First-principles data

| crystal | symmetry | system | functional | remark | result |
|---|---|---|---|---|---|
| InAl4SbAs4 | Imm2 | +1.5% biaxial strain in the (001) plane | TM | - | strain energy 3.130 meV atom⁻¹; mean in-plane stress (negative in compression) 1.339 GPa |
| AsNdORu | #129 | - | r²SCAN | doubtful: the cell isn't fully relaxed | density of electronic states g(E) within roughly 0.2 eV on either side of the Fermi level 0.279 states/eV per atom; DOS spin polarization near E_F 15.04 %; maximum atom-resolved spin moment 2.703 μ_B |
| Ag₂NiSn₂ | #187 | - | PBEsol | - | V/N 18.6 A^3/atom |
| ZnIn2SiO6 | R-3 | - | vdW-DF | - | effective mass of electrons 0.25 m_0 |
| Cs₂KRbTe₂ | #115 | - | LDA | - | energy of mixing ΔE_mix (reference states: CsRbTe and CsKTe, both in space group F4̄3m) 0.420 meV atom⁻¹ |
| AlGa₂In₂Sb₅ | #160 | - | HSE06 | - | theoretical band gap 0.47 eV |
| Al3B2P3N2 | R3m | - | MACE-MPA-0 (machine-learned potential) | - | V/N 12.9 A^3/atom |
| GeMoO₂ | #166 | - | LDA | doubtful: it includes the strain energy of another functional's geometry | heat of formation -1.61 eV per atom |
| PbS₄Sn | #156 | SL with (m, n) = (2, 2) | r²SCAN+D3(BJ) | - | V/N 23.7 A^3/atom |
| O₄SiTi | #216 | (001) in-plane biaxial strain of +3% | MACE-MPA-0 (machine-learned potential) | - | strain energy 9.395 meV atom⁻¹; mean in-plane stress (negative in compression) 2.397 GPa |
| Ca2HFCl2 | P-4m2 | - | r²SCAN | - | static relative permittivity 10.0 |
| InLuO₈P₂ | #119 | - | vdW-DF | - | theoretical band gap 2.82 eV |